LiAgGa2Se4 (#82) was studied in r²SCAN+SOC, where its mean electron mass equals 0.18 electron masses.
InFeB2O6 (#148) was studied in mTASK (remark: not the ground state), where its largest spin moment on one atom equals 4.350 μB.
Ti2Se3 (#167) ((0001)-plane biaxial strain: -0.5%) was studied in MACE-MPA-0 (machine-learned potential), where its energy relative to the unstrained cell equals 0.359 meV/atom and its mean in-plane stress, positive in tension equals -0.554 GPa.
Within r²SCAN, LaNb2Ru3 (#123) ((100)-plane biaxial strain: +2.4%) is found to have a lattice constant c of 11.02 Å, a density of 9.328 g/cm³, a mean distance to the nearest neighbour of 2.744 Å, a shortest distance from Ru to its first shell of neighbours of 2.629 Å, a longest distance from Ru to its first shell of neighbours of 3.244 Å and a strain normal to the (100) plane of -1.234 %.
Cd6S2Te3Se (Cm) was studied in Stillinger-Weber (force field), where its bulk modulus equals 49 GPa.
Within r²SCAN, In5P2AsSb2 (R3m) (remark: doubtful: two programs disagree under PBEsol) is found to have a mean lattice thermal conductivity at 300 K of 10.69 W/(m K), a lattice thermal conductivity across the c axis at 300 K of 11.92 W/(m K) and a mean lattice thermal conductivity at 300 K with a single isotope of each element of 10.73 W/(m K).
Within GGA-PBEsol, MgLaCuZn (#216) (remark: without LO-TO splitting) is found to have a top optical phonon of 202 cm⁻¹.
Within optB88-vdW, SnGeSi (#44) is found to have a volume of 23.2 Å³ per atom.